First-principles data

Compound, Space group, Theory, Result
K5AgO2Te, "P4/mmm, #123", MACE-MPA-0 (machine-learned potential), C44 7.38 GPa; maximum zone-centre phonon frequency ω_max of the modelled cell 527.7 cm⁻¹; polycrystalline Poisson's ratio ν (Hill average) 0.295; aggregate compressional wave velocity VP 3.689 km/s; polycrystalline transverse sound velocity 1.988 km/s; Debye temperature from elastic constants 210.4 K
Ba3HfZrSnO9, "P3m1, #156", MACE-MPA-0+D3(BJ) (machine-learned potential), C44 94.89 GPa; polycrystalline Poisson's ratio ν (Hill average) 0.250; aggregate compressional wave velocity VP 6.194 km/s; polycrystalline transverse sound velocity 3.576 km/s; Debye temperature from elastic constants 482.6 K
Sr2CdO3, "I4/mmm, #139", SevenNet-l3i5+D3(BJ) (machine-learned potential), C44 48.45 GPa; polycrystalline Poisson's ratio ν (Hill average) 0.252; aggregate compressional wave velocity VP 5.236 km/s; polycrystalline transverse sound velocity 3.013 km/s; Debye temperature from elastic constants 395.9 K
Ca3SeC3, "P-6m2, #187", PET-MAD-S 1.6+D3(BJ) (machine-learned potential), C44 37.75 GPa; polycrystalline Poisson's ratio ν (Hill average) 0.258; aggregate compressional wave velocity VP 6.173 km/s; polycrystalline transverse sound velocity 3.526 km/s; Debye temperature from elastic constants 439.8 K